Simulation summary

| crystal | symmetry | case | method | remark | result |
|---|---|---|---|---|---|
| Mg2CuAl | P4mm | - | MACE-MPA-0 (machine-learned potential) | - | compression modulus 54 GPa |
| V2MoO6 | P42/mnm | (001) surface plane, 12.3 Å thick film | r2SCAN | - | total magnetic moment per atom 0.44 Bohr magnetons per atom |
| ScCoPdZn | F-43m | - | r2SCAN | - | a 6.118 Å |
| Rb2AuBi | Cmcm | Pt incorporated on the Au sublattice, 1/8 substitution | r2SCAN+rVV10 | - | total magnetization of the cell 1 μB; highest spin magnetic moment among all atomic sites 0.273 μB |
| Ru2CuAl3 | P4/mmm | (101) surface plane, 11.4 Å thick film | AM05 | doubtful: it includes the strain energy of another functional's geometry | specific surface energy 2.88 J m-2 |
| Ru4Co | - | (0001) slab, t_film ≈ 11 Å, surface ∥ parent {111}_cubic, outermost Ru → Fe | LDA | doubtful | E_vac − EF 5.03 eV |
| Cu2ZnGeS2Te2 | C2 | P substituting for S, 1 in 8 | HSE06 | - | theoretical largest energy gap near the Fermi level 0.609 eV; theoretical energy gap between occupied and unoccupied states 0.000 eV |
| Sr2Pt2SiGe5 | Amm2 | - | PBEsol | - | E_f -0.68 eV per atom |
| La2Pd3Zn4Al | P-4m2 | neutral Pd-site vacancy (5-fold site), 30-atom supercell | PBEsol | - | electronic DOS in a window of about ±0.4 eV centered on the Fermi energy 0.549 states/eV per atom |
| Mn3Ir5 | Cmmm | - | PBEsol | doubtful | electronic DOS in a window of about ±0.4 eV centered on the Fermi energy 0.824 states/eV per atom; spin polarization near EF 30.67 %; highest spin magnetic moment among all atomic sites 2.539 μB |
| SrPd2InSi | P4/nmm | (100) surface, 6.5 Å film | HSE06 | - | theoretical band gap 0.00 eV |
| Ti3PN | Cmcm | - | PET-MAD-S 1.6 (machine-learned potential) | - | Voigt–Reuss–Hill shear modulus 107.4 GPa; polycrystalline Young's modulus (Hill) 264.9 GPa; ν (Hill average) 0.234; polycrystalline P-wave velocity 7.884 km s⁻¹; transverse elastic wave velocity in the polycrystal 4.649 km s⁻¹; Debye temperature ΘD from the average sound velocity 658.9 K |
| Li2TiO3 | C2/c | (010) surface plane, 4.3 Å thick film | r2SCAN | - | electron affinity χ 3.68 eV |
| Y6As2SbBi3 | P-1 | neutral antisite Sb on the As sublattice, 36-atom supercell | r2SCAN | - | electronic DOS in a window of about ±0.4 eV centered on the Fermi energy 0.134 states/eV per atom |
| BeHgS2 | Pmn21 | - | r2SCAN | - | theoretical band gap 1.42 eV |
| La2Ni2GeAs | P-6m2 | neutral Ge self-interstitial, 24-atom supercell, referenced to the pure elements | r2SCAN+SOC | - | formation enthalpy 0.42 eV |